compound & space group & method & energy of mixing from Li2CdGeO4 and Li2CdSiO4 in the Pmn21 structure [meV/atom] \\
\hline
Cd₂Li₄SiGeO₈ & Pm & LDA & 1.813 \\